Simulation summary

ωB97M-V//ωB97X-D3(BJ) predicts that gaseous NbEtCl4 (name: tetrachloro(ethyl)niobium) has an energy of the optimised cation relative to the vertically ionised molecule of -1.38 eV and a ΔE_relax (anion, neutral geometry → anion geometry) of -0.39 eV. r2SCAN+rVV10 gives AlN (wurtzite), Zn content 16.7% and Zr content 16.7% of cation sites (zero stress, single Al32Zn8Zr8N48 SQS, homogeneous polarization switching via the nonpolar h-BN-like phase) (remark: this method missed its lab check; real films switch at far lower fields) an Ec (intrinsic, max. path slope, forward) of 21.0 MV/cm and an intrinsic coercive field for backward switching, from the steepest slope of the energy path of 20.5 MV/cm. transition-state theory on optB88-vdW//r2SCAN+rVV10 gives tetrakis(dimethylamido)molybdenum adsorbed on TiN(111), with a full layer of O in the places of the next N, and H on one O in three (0.93 nm² cell, gas at 10 Pa) (remark: not checked against measurements; a lower, reacted state exists) a log10 of the equilibrium fractional coverage by the intact molecule at 250 °C, ignoring reactions of -2.0. LDA predicts that ZnO (wurtzite), Li content 4.17% and In content 4.17% of cation sites (no applied stress, one quasirandom Zn44Li2In2O48 supercell, lowest-energy route found for polarity inversion of 48 f.u., path unconstrained) (remark: not checked against measurements) has a polarisation switching barrier of 61.5 meV per formula unit. HSE06 gives the point defect Ru(i) in m-HfO2 (charge -1, spin 1/2, about C1 symmetry, nucleus: O with 1 Ru at 2.11 Å and 4 Hf at 2.13 to 2.35 Å, 2.11 Å from the atom with the most spin) (remark: this charge is never the stable one) an oxygen-17 hyperfine interaction tensor eigenvalue closest to zero of -8.13 MHz, an oxygen-17 hyperfine interaction tensor eigenvalue with the middle absolute value of -8.44 MHz, a largest-magnitude principal value of the ¹⁷O hyperfine tensor of -10.8 MHz and a core-polarization contribution to the ¹⁷O isotropic hyperfine coupling constant of -0.17 MHz. PBEsol + Boltzmann transport with a constant relaxation time gives BaPt5 in P6/mmm, No. 191 (after r2SCAN structural relaxation) (remark: the same calculation in r2SCAN missed its lab check on Hall coefficients for a constant mean free path; the mean Hall coefficient's sign depends on the scattering that is assumed; may not be converged) a low-field Hall coefficient R0 for H ∥ a at T = 295 K of 0.717 ×10⁻¹⁰ m³/C, a normal Hall coefficient at 295 K in a weak magnetic field parallel to c (negative for n-type conduction) of 3.25 ×10⁻¹⁰ m³/C and a 295 K ordinary Hall coeff. (low field, avg. over directions, − for electrons, + for holes) of 1.56 ×10⁻¹⁰ m³/C. transition-state theory on r2SCAN+rVV10 gives the reaction O-H* + Si2Cl6 → O-Si(SiCl3)Cl2* + HCl on methylated a-SiO2 slab modeling SiOCH, bearing 2.8 Si-CH3 groups and 1.4 OH groups per nm² (1.45 nm² slab cell, gas phase at 10 Pa) (remark: this method missed its lab check on sticking probabilities; one patch of a glass that a learned potential made; the slab may have a lower form) a lg(r_net / s⁻¹) per site, competing pathways excluded, T = 150 °C of -5.7, a lg(r_net / s⁻¹) per site, competing pathways excluded, T = 250 °C of -5.0, a lg(r_net / s⁻¹) per site, competing pathways excluded, T = 350 °C of -4.5 and a lg(r_net / s⁻¹) per site, competing pathways excluded, T = 450 °C of -4.1. RPBE predicts that Ta/Ni(111) (single adatom) has a d_min(adatom–Ni) at the saddle point of the lowest-energy hopping path of 2.24 Å, a Δz from the clean surface's topmost atom, at the saddle point of the hop with the lowest activation energy of 1.69 Å, a Bader partial charge at the lowest-barrier hop's transition state of 0.82 e and a magnitude of the adatom's Hirshfeld spin moment at the transition state of the lowest-barrier hop of 0.27 μB. r2SCAN + Landauer transport predicts that an interstitial boron impurity at the (113) twin interface in C54 TiSi2 (1.4 solute atoms per nm², with a the shortest axis and c the longest) (remark: this method missed its lab check on pure metals' clean boundaries; may not be converged) has a change in specific resistance relative to the clean grain boundary of 0.070 fΩ m², an ASR (area-specific resistance) of 1.74 fΩ m², a mean electron reflection probability of 51.1 % and an area-normalized Landauer conductance of 0.2936 ×10¹⁵ S/m². PBEsol on r2SCAN+rVV10 geometries gives TiO2 in its rutile form ((111) film strained to 50% of the lattice mismatch with MoO2, space group C2/c, ideal rutile axes with a ≤ b) (remark: not checked against measurements) a site-averaged aa component of the Ti Born effective charge tensor of 5.82 e, an avg. Ti Born effective charge (BEC, bb component) of 5.82 e, an avg. Ti Born effective charge (BEC, cc component) of 7.49 e, a site-averaged aa component of the O Born effective charge tensor of -2.91 e, an avg. O Born effective charge (BEC, bb component) of -2.91 e and an avg. O Born effective charge (BEC, cc component) of -3.74 e. r2SCAN+rVV10 predicts that arsenic atom replacing selenium in a free-standing 2H-MoSe2 monolayer (remark: such values missed their lab check) has an acceptor ionization energy (0/-1) of 0.43 eV, a (0/-1) level's depth below the conduction band minimum of 1.14 eV and a (0/-1) transition level referenced to vacuum of -5.15 eV. PBEsol on r2SCAN+rVV10 geometries gives a short-circuited metal-insulator-metal stack (metal: Mo(110), insulator: wurtzite Al0.67Sc0.33N(0001)) (single-domain ordered alloy film of 8 cation planes, less abundant cation in zigzag chains, atomically sharp contacts to bcc molybdenum strained to the film) (remark: the same calculation in r2SCAN+rVV10 missed its lab check; includes any change in the interface's bonding) an n-type SBH difference between polarization states (away from minus toward the electrode) of -0.34 eV. TASK gives L12 NbRu3 in Pm-3m, No. 221 (remark: not checked against measurements) a ρ₀λ product (constant mean free path approximation) of 4.83 ×10⁻¹⁶ Ω m². detailed balance with unit sticking on r2SCAN+rVV10//rev-vdW-DF2 gives Rh(acac)(CO)2 adsorbed on Rh(211) (acac: acetylacetonate) (remark: the same calculation in rev-vdW-DF2 missed its lab check on binding energies; some starts fell apart, so it may be short-lived; the slab's lower magnetic state isn't used) a common logarithm of the desorption rate coefficient k_des in s⁻¹ at 200 °C of -32.5, a common logarithm of the desorption rate coefficient k_des in s⁻¹ at 300 °C of -23.7 and a common logarithm of the desorption rate coefficient k_des in s⁻¹ at 400 °C of -17.5. rev-vdW-DF2 predicts that AlBrI(ads) → AlBr(ads) + I(ads) on Al-terminated Al3Ta(110) (remark: this method missed its lab check) has a barrier height from the adsorbed reactant to the transition state of 0.59 eV. scalar-relativistic ωB97M-V gives a free pair of neutral argon and nickel atoms (lowest-lying state found, central collision (b = 0), energy in the centre-of-mass frame) (remark: not checked against measurements) a r_min(E = 1 eV) of 1.979 Å, a r_min(E = 3 eV) of 1.676 Å, a r_min(E = 10 eV) of 1.411 Å, a r_min(E = 30 eV) of 1.171 Å, a r_min(E = 100 eV) of 0.902 Å and a r_min(E = 300 eV) of 0.693 Å. HSE06 predicts that Cr on Si's site in 4H-SiC in P63mc (4H polytype, charge -1, spin 3/2, on the quasi-cubic site of Si, about Cs symmetry, nucleus: Cr with 4 C at 2.00 to 2.03 Å, part of the defect and with the most spin) has a local spin population from Voronoi analysis of 2.843 electrons, a l = 0 projected spin population in the atom's PAW sphere of 0.029 electrons, an atomic p spin population ρp (PAW sphere) of 0.032 electrons and a d-orbital spin population in the atom's PAW sphere of 2.719 electrons. r2SCAN-D4//ωB97X-D3(BJ) predicts that the gas-phase dissociative electron attachment e⁻ + WO(NMe2) → W(NMe2)⁻ + O (remark: not checked against measurements) has a minimum energy thermochemically required for the reaction at 0 K of 7.28 eV. r2SCAN+rVV10 on rescaled PBEsol geometries gives the (9 9 -1) facet of Cu in Fm-3m, No. 225 (off-cut from (110), not reconstructed) (remark: not checked against measurements) a workfunction of 4.50 eV. PBE0-D3(BJ) on r2SCAN+rVV10 geometries predicts that the reaction Si-C + HBr → Si-Br + H-C of one molecule with one Si-C bond in hydrogenated amorphous silicon carbonitride (SiCN:H) with 39% H (modelled as Si36N22C28H54) (at one 1.89 Å bond picked as typical, with the attacked Si bonded to 3 N and 1 C, and the leaving C to 2 H and 2 Si at angles of 107°, 110° and 115° to the bond) (remark: the same calculation in r2SCAN+rVV10 missed its lab check on reaction energies; the glass is a bond-switching model; the molecule splits at another bond first) has an E(product) − E(empty glass) − E(free molecule) of 0.55 eV. r2SCAN-D4/SMD//B3LYP-D4 gives the aqueous cleavage of the Sn-O bond of Sn(OH)3-OSn(OH)3 (a cluster model of SnO2) by HF (4 further explicit waters, etchant at 1 mol/L, a path on which the metal first binds the new group) (remark: this method missed its lab check; includes the metal's uptake of water; the metal may hold too few waters; forms with a further bridge, which can be much lower, were left out) a relative Gibbs energy of the pre-reactive complex (25 °C, separated reactants as zero) of -119.9 kJ/mol, a Gibbs free energy of the first transition state (Sn-F bond formation and H transfer) relative to the separated reactants at 25 °C of -78.2 kJ/mol, a free energy at 25 °C of the intermediate with the bond unbroken and a new non-aqua ligand on the metal centre, relative to the isolated reactants of -144.3 kJ/mol, a Gibbs energy of the Sn–O cleavage transition state (TS2) at 25 °C measured from the reactants at infinite separation of -86.7 kJ/mol and a ΔGPC relative to isolated reactants (T = 25 °C) of -99.0 kJ/mol. r2SCAN+rVV10 predicts that the reaction Si-C + HF → Si-F + H-C of one molecule with one Si-C bond in amorphous silicon oxycarbide with 9% C and no H (modelled as Si42C10O64) (at one 1.89 Å bond picked as typical, with the attacked Si bonded to 3 O and 1 C, and the leaving C to 4 Si at angles of 107°, 114° and 117° to the bond, with the molecule beside it, before it reacts) (remark: the glass is a bond-switching model) has a net charge on the attacked Si by Bader partitioning of 3.14 e, a Bader charge of the leaving carbon of -2.73 e, a Bader effective charge of the F atom originating from the molecule of -0.80 e and a QTAIM charge of the transferred H atom of 0.76 e. PBEsol predicts that Zr-alloyed anatase TiO2 with 5 Zr on the Ti sublattice per 8 formula units (P2, one SQS, σij = 0, ideal anatase frame with a ≤ b) (remark: not checked against measurements) has a lattice parameter along the a axis of 3.907 Å, a lattice constant b of 3.907 Å, a c lattice parameter of 10.299 Å, a formula unit volume Vfu of 39.31 Å^3 and a maximum lattice angle deviation from 90° of 0.3 deg. optB88-vdW//r2SCAN+rVV10 predicts that the reaction Ru(tmm)(CO)3 → Ru(tmm)(CO)2* + CO* (Ru(tmm)(CO)3 = tricarbonyl(trimethylenemethane)ruthenium) at a full inhibitor layer of pentanenitrile (bound by BuCN → C5H8N* + ½ H2; 2.5 per nm²) on Ru (0001), bare (1.57 nm² periodic slab model) (remark: not checked against measurements; from a constrained structure, not a true saddle; the inhibitors move aside, over an unknown barrier; the top may be a constrained point on the way into the layer) has an ETS − E(separated reactants) of 0.55 eV and an inhibitor-induced shift in transition-state energy (inhibited minus uninhibited surface, each at its best site) of 3.70 eV.